First-principles data

Al$_{12}$Ga$_{3}$Zn (space group P4/mmm, #123) was studied in DFT-r2SCAN, where its smallest aluminum–aluminum separation d$_{min}$ equals 2.80 angstrom, its closest Zn–Al contact distance equals 2.80 angstrom and its closest Ga–Al contact distance equals 2.83 angstrom.
Within DFT-r2SCAN, CaFe$_{2}$Ge$_{4}$La (space group P1, #1) is found to have a closest Fe–Ge contact distance of 2.38 angstrom, a closest Ca–Ge contact distance of 3.12 angstrom and a closest La–Fe contact distance of 3.17 angstrom.
Within DFT-r2SCAN, Ti (space group R-3m) is found to have a smallest titanium–titanium separation d$_{min}$ of 2.87 angstrom.
Within r²SCAN+rVV10, Se$_{2}$TeZr$_{2}$ (space group Immm, #71) is found to have a closest Zr–Se contact distance of 2.67 angstrom and a closest Zr–Te contact distance of 2.92 angstrom.
Within r²SCAN+rVV10, CsCuPbS$_{2}$ (space group P2/c, #13) is found to have a closest Cu–S contact distance of 2.14 angstrom, a closest Pb–S contact distance of 2.74 angstrom and a closest Cs–S contact distance of 3.51 angstrom.
Br$_{4}$Cl$_{2}$TaTl$_{2}$ (space group C2/m, #12) was studied in r²SCAN+rVV10, where its closest Ta–Cl contact distance equals 2.34 angstrom, its closest Ta–Br contact distance equals 2.60 angstrom and its closest Tl–Br contact distance equals 3.32 angstrom.
Within r²SCAN+rVV10, CaYAuTe3 (space group Cmcm) is found to have a closest Au–Te contact distance of 2.74 angstrom, a closest Y–Te contact distance of 3.08 angstrom and a closest Ca–Te contact distance of 3.24 angstrom.
Within DFT-r2SCAN, MgPd$_{4}$Ta (space group C2/m, #12) is found to have a closest Ta–Pd contact distance of 2.75 angstrom, a closest Mg–Pd contact distance of 2.76 angstrom and a smallest palladium–palladium separation d$_{min}$ of 2.76 angstrom.